{"formula": "hexagonal gallium mononitride", "case": "Fe_Ga–Be_i, charge +2, spin 5/2, about Cs symmetry, nucleus: Fe with 4 N at 1.95 to 2.10 Å, part of the defect and with the most spin", "xc": "DD-PBE0 on HSE06 geometries", "remark": "transition-metal guests' couplings missed their lab check; the orbital term is left out, and may be large", "isotropic ⁵⁷Fe hyperfine coupling constant A_iso [MHz]": -13.9, "⁵⁷Fe dipolar hyperfine parameter A_dip (A∥ = A_iso + 2A_dip) [MHz]": -0.15}
{"formula": "3C-SiC", "sg": "F-43m", "case": "Fe on Si's site, 3C polytype, charge +1, spin 1/2, about D2d symmetry, nucleus: Fe with 4 C at 1.89 to 1.90 Å, part of the defect and with the most spin", "xc": "PBEsol on HSE06 geometries", "remark": "transition-metal guests' couplings missed their lab check; the ground state is unsure; may be spin-contaminated; not a gapped ground state in this method; the orbital term is left out, and may be large", "isotropic ⁵⁷Fe hyperfine coupling constant A_iso [MHz]": -9.75, "⁵⁷Fe dipolar hyperfine parameter A_dip (A∥ = A_iso + 2A_dip) [MHz]": 5.08}
{"formula": "diamond-cubic germanium", "case": "point defect Fe_i, at the measured lattice, charge +1, spin 3/2, about C3v symmetry, nucleus: Fe with 10 Ge at 2.52 to 2.92 Å, part of the defect and with the most spin", "xc": "PBEsol on HSE06 geometries", "remark": "transition-metal guests' couplings missed their lab check; the orbital term is left out, and may be large", "isotropic ⁵⁷Fe hyperfine coupling constant A_iso [MHz]": -11.3, "⁵⁷Fe dipolar hyperfine parameter A_dip (A∥ = A_iso + 2A_dip) [MHz]": 1.50}